DFT results

compound & symmetry & method & calculated band gap with spin-orbit coupling [eV] \\
\hline
BaAg₂BiP (barium silver bismuth phosphide) & P4/nmm, no. 129 & HSE06 hybrid DFT & 0.00 \\
Ti2Ni2SnSb & R3m & r2SCAN meta-GGA & 0.00 \\
intermetallic BaPt₂CuZn₄ & R-3m, no. 166 & r2SCAN meta-GGA & 0.00 \\
FeHf₅Te₃ (iron hafnium telluride) & Pnma, no. 62 & r2SCAN meta-GGA & 0.00 \\
Pd2MnSn & P4/mmm & r2SCAN meta-GGA & 0.00 \\
HfTiGe₂Sb₂ & P4mm, no. 99 & r2SCAN meta-GGA & 0.00 \\
Y3Mg3PtCu2 & P-62m & r2SCAN meta-GGA & 0.00 \\
Pt₅Ge₂ (platinum germanide) & C2/c, no. 15 & r2SCAN meta-GGA & 0.00 \\
intermetallic Rh₈PdPt₂ & C2/m, no. 12 & r2SCAN meta-GGA & 0.00 \\
intermetallic Ca₃Hg₂In & P4/mmm, no. 123 & r2SCAN meta-GGA & 0.00 \\
intermetallic Au₃Zn₄ & R-3m, no. 166 & r2SCAN meta-GGA & 0.00 \\
Sc₂FeIr₅B₂ (scandium iron iridium boride) & P4/mbm, no. 127 & r2SCAN meta-GGA & 0.00 \\
Ag4SbTe2 & C2 & HSE06 hybrid DFT & 0.00 \\
Sn₅Te₇ (tin telluride) & C2/m, no. 12 & r2SCAN+rVV10 & 0.00 \\
NbWSi₄ (niobium tungsten silicide) & C2/m, no. 12 & r2SCAN meta-GGA & 0.00 \\
Cu6GeMoS8 & F-43m & HSE06 hybrid DFT & 0.63 \\